DFT results

Crystal & Space group & System & Method & Remark & Result \\
\hline
C & Fd$\bar{3}$m & substitutional Al atom complexed with a substitutional Al atom, ground-state configuration in each charge state & DD-r²SCAN & the pair may not be bound & lowest eigenvalue of the elastic dipole tensor in charge state -1, with the Fermi level at the VBM (positive for lattice expansion) 37.5 eV; intermediate principal component of the defect elastic dipole in charge state -1, Fermi energy at the valence-band maximum, positive for a defect that expands the host 58.1 eV; elastic dipole tensor, max. principal value (q = -1, E$_F$ at VBM, > 0 for expansion) 61.4 eV \\
adsorbed CH$_3$CH$_2$CH$_2$ on Si-terminated Mo$_5$Si$_3$(110) & - & - & r²SCAN+rVV10//rev-vdW-DF2 & the same calculation in rev-vdW-DF2 missed its lab check & formation energy (reference species: CH$_4$(g), H$_2$(g)) 1.45 eV \\
Al7 N8 Sc1 & Cm & Re replacing Al, atomically ordered alloy, substitution at the 2a Wyckoff site, 4 neighbouring N atoms, average site–N distance 1.91 Å & r²SCAN & this charge state isn't settled & shortest Re–N bond length, q = -2 2.09 Å; Re dopant offset from the lattice site at q = -2 0.39 Å; shortest Re–N bond length, q = -3 2.11 Å; Re dopant offset from the lattice site at q = -3 0.44 Å \\
a single Ta adatom on Cu(111) under 3% of biaxial compression & - & - & r²SCAN+rVV10 & - & d$_{min}$(adatom–Cu) at the saddle point of the lowest-energy hopping path 2.35 Å; perpendicular height at the transition state for the most favourable hop, referenced to the clean surface's highest atom 1.83 Å; QTAIM (Bader) charge at the saddle point of the lowest-barrier hop 0.69 e; absolute Hirshfeld spin moment of the adatom at the saddle point of the easiest hop 1.95 μ_B \\
amorphous indium gallium oxide with an atomic In:Ga ratio of 1:2 & - & Ga atom (bonded to 4 O at 1.78 to 1.93 Å), non-defective cell, melt-quench realization 6 & LAK on r²SCAN geometries & such values missed their lab check; a learned potential made the glass & quadrupole interaction constant C_Q of the ⁷¹Ga nucleus 18.4 MHz \\
β-Si$_3$N$_4$ & P6$_3$/m & Ge replacing Si complexed with Ge replacing Si, charge -1, spin 1/2, about C1 symmetry, nucleus: Si with 4 N at 1.70 to 1.75 Å, 3.15 Å from the atom with the most spin & HSE06 & this charge is never the stable one & ∫(ρ↑ − ρ↓) dV over the atom's Voronoi cell 0.007 electrons; net s-electron spin within the atom's projector augmented-wave sphere 0.002 electrons; PAW-sphere p spin population of the atom 0.002 electrons; d-orbital spin population in the atom's PAW sphere 0.001 electrons \\
zircon-type HfSiO$_4$ & - & N replacing O complexed with P replacing Si, charge -1, spin 1/2, about C1 symmetry, nucleus: O with 1 Si at 1.61 Å and 2 Hf at 2.17 to 2.18 Å, 2.17 Å from the atom with the most spin & r²SCAN on HSE06 geometries & this charge is never the stable one; in a test radical the isotropic part was over 25% off the all-electron value & isotropic part of the ¹⁷O hyperfine tensor 2.89 MHz; A$_{dip}$(¹⁷O) (A∥ = A$_{iso}$ + 2A_dip) -0.90 MHz \\
aminated m-HfO$_2$(001) with 3.8 bridging NH$_2$/nm² and 3.8 bridging OH/nm² & - & surface Hf atom (bonded to 5 O and N, and to O of the adsorbate; 1.2 Å below the adsorbate-free surface's top heavy atom) beside intact adsorbed acetylacetone (enol), at a coverage of 0.95/nm² & r²SCAN+rVV10 & the surface is metastable, as it has a lower form; at best metastable, as a reacted form is lower & length of the shortest hafnium–oxygen bond 1.99 Å; d$_{max}$(Hf–O) 2.24 Å; bond distance R(Hf–N) 2.22 Å; Hf–O(ads) bond length 2.47 Å \\